First-principles data

| Formula | Symmetry | System | Functional | Remark | Result |
|---|---|---|---|---|---|
| ZrBrCl | - | neutral Zr vacancy in a sheet, 36-atom cell | GGA-PBEsol | - | net spin moment of the cell 2 μB; largest spin moment on one atom 0.280 μB |
| GaAlSe3 | - | Ge substituting for Ga in a sheet, 1 in 6 | BEEF-vdW | - | net spin moment of the cell 1 μB; largest spin moment on one atom 0.190 μB |
| VPdTe4 | - | iron on the vanadium site in a sheet, on 1 of 6 sublattice sites | HISS | doubtful | net spin moment of the cell 6.527 μB |
| Mo3VTe8 | Pmm2 | Sb substituting for Te (site 2 of 4), 1 in 16 | HSE03 | doubtful | net spin moment of the cell 1.768 μB; largest spin moment on one atom 1.750 μB |
| HgZn4S2Te3 | R3m | neutral Te-on-Hg antisite, 40-atom cell | PBEsol+SOC | doubtful: the moment doesn't fit the electron count, so bands are partly filled on this k-mesh | net spin moment of the cell 1.895 μB; largest spin moment on one atom 0.414 μB; largest orbital moment on one atom, in size 0.073 μB |
| Al4PAs3 | P-4m2, No. 115 | silicon on the phosphorus site, on 1 of 4 sublattice sites | r2SCAN0 | doubtful | net spin moment of the cell 1 μB |
| H2NiC2N4 | Pnnm, No. 58 | gallium on the nickel site, on 1 of 4 sublattice sites | GGA-PBEsol | - | net spin moment of the cell 5 μB; largest spin moment on one atom 1.333 μB |
| CdInGaO4 | Cm, No. 8 | neutral vacancy on the indium sublattice (6-fold site), 28-site supercell | vdW-DF-cx | - | net spin moment of the cell 3 μB; largest spin moment on one atom 0.526 μB |
| PdZnF6 | R-3, No. 148 | gallium on the zinc site, on 1 of 4 sublattice sites | PBEsol+U | - | net spin moment of the cell 0.934 μB; largest spin moment on one atom 0.193 μB |
| M-type GdTaO4 | C2/c | Hf substituting for Gd, 1 in 4 | PBEsol+SOC | - | net spin moment of the cell 19.92 μB; largest spin moment on one atom 6.670 μB; largest orbital moment on one atom, in size 0.149 μB |
| CoCuF6 | C2/m | Ag substituting for Cu, 1 in 4 | r2SCAN+rVV10 | doubtful: the cells may be in different spin or electronic states, so their differences needn't come from the stated change | net spin moment of the cell 16 μB |
| Hf3Zr2SSe9 | P3m1, No. 156 | antimony on the selenium site (site 1 of 9), on 1 of 36 sublattice sites | optPBE-vdW | doubtful: the moment doesn't fit the electron count, so bands are partly filled on this k-mesh | net spin moment of the cell 0.569 μB; largest spin moment on one atom 0.111 μB |
| CsMg4P2As | P4/mmm | Ge substituting for As, 1 in 4 | GGA-PBEsol | - | net spin moment of the cell 0.971 μB; largest spin moment on one atom 0.143 μB |
| Cs4HgP2 | R-3m, No. 166 | neutral antisite mercury on the phosphorus sublattice, 28-site supercell | LDA | doubtful | net spin moment of the cell 0.000 μB; largest spin moment on one atom 0.000 μB |
| CsKCd2Sb2 | P-3m1 | In substituting for Cd, 1 in 8 | AM05 | doubtful: the moment doesn't fit the electron count, so bands are partly filled on this k-mesh | net spin moment of the cell 0.555 μB; largest spin moment on one atom 0.089 μB |
| HBiSe2O6 | - | neutral vacancy on the selenium sublattice (site 1 of 2) in a sheet, 30-site supercell | optB86b-vdW | - | net spin moment of the cell 2 μB; largest spin moment on one atom 0.799 μB |
| lanthanum diselenide | C2/m, No. 12 | antimony on the selenium site (next to 4 La and 1 Se), on 1 of 16 sublattice sites | rVV10 | doubtful: the moment doesn't fit the electron count, so bands are partly filled on this k-mesh | net spin moment of the cell 0.839 μB; largest spin moment on one atom 0.159 μB |
| BaRuCoO5 | C2/c, No. 15 | neutral vacancy on the barium sublattice, 32-site supercell | GAM | doubtful: the moment doesn't fit the electron count, so bands are partly filled on this k-mesh | net spin moment of the cell 16.18 μB; largest spin moment on one atom 2.720 μB |
| CuBS2 | I-42d, No. 122 | gold on the boron site, on 1 of 8 sublattice sites | r2SCAN+rVV10 | doubtful: the moment doesn't fit the electron count, so bands are partly filled on this k-mesh | net spin moment of the cell 0.593 μB; largest spin moment on one atom 0.049 μB |
| CsKIn2I4 | P2/m, No. 10 | neutral vacancy on the indium sublattice (site 2 of 2), 32-site supercell | DD-RSH-CAM | - | net spin moment of the cell 1 μB; largest spin moment on one atom 0.186 μB |
| trirutile-type nickel tantalate | - | germanium on the nickel site, on 1 of 4 sublattice sites | r2SCAN+rVV10 | - | net spin moment of the cell 6 μB; largest spin moment on one atom 1.692 μB |
| ditantalum pentoxide | Pmmn, No. 59 | platinum on the tantalum site, Pt doping level: 12.5% | GGA-PBEsol | doubtful | net spin moment of the cell 0.375 μB; largest spin moment on one atom 0.106 μB |
| triclinic CaGe2O5 | - | boron on the germanium site (site 1 of 3), on 1 of 8 sublattice sites | Hartree-Fock | - | net spin moment of the cell 1 μB; largest spin moment on one atom 0.879 μB |
| Ba2LaRuO6 | P-1, No. 2 | bromine on the oxygen site (site 3 of 3), on 1 of 18 sublattice sites | r2SCAN+rVV10 | not the ground state | net spin moment of the cell 8 μB; largest spin moment on one atom 1.737 μB |
| Cd3Zn5Se4Te4 | Cm | Li substituting for Cd (site 1 of 3), 1 in 9 | GGA-PBEsol | doubtful | net spin moment of the cell 0.162 μB; largest spin moment on one atom 0.027 μB |
| alpha-germanium(II) selenide | Pnma, No. 62 | rhodium on the germanium site, on 1 of 16 sublattice sites | rVV10 | - | net spin moment of the cell 1 μB; largest spin moment on one atom 0.427 μB |
| PbCl2-type tin dichloride | - | aluminum on the tin site, on 1 of 8 sublattice sites | GGA-PBEsol | - | net spin moment of the cell 1 μB; largest spin moment on one atom 0.438 μB |
| La2Sn2O7 | Fd-3m | Sr substituting for La, 1 in 8 | r²SCAN | doubtful: the moment doesn't fit the electron count, so bands are partly filled on this k-mesh | net spin moment of the cell 0.688 μB; largest spin moment on one atom 0.077 μB |
| half-Heusler TiPtGe | F-43m, No. 216 | lutetium on the titanium site, on 1 of 8 sublattice sites | GGA-PBEsol | doubtful | net spin moment of the cell 0.338 μB; largest spin moment on one atom 0.032 μB |
| Ga2Ti2O7 | P21/c | neutral Ga-on-Ti antisite, 44-atom cell | GGA-PBEsol | doubtful: the moment doesn't fit the electron count, so bands are partly filled on this k-mesh | net spin moment of the cell 0.732 μB; largest spin moment on one atom 0.357 μB |
| α-cristobalite SiO2 | P41212 | Fe substituting for Si, 25% Fe | GGA-PBEsol | - | net spin moment of the cell 4 μB; largest spin moment on one atom 2.874 μB |
| In2Al3PSb4 | Imm2, No. 44 | neutral vacancy on the aluminum sublattice (site 2 of 3), 50-site supercell | r2SCAN+D4 | doubtful: the moment doesn't fit the electron count, so bands are partly filled on this k-mesh | net spin moment of the cell 1.25 μB; largest spin moment on one atom 0.195 μB |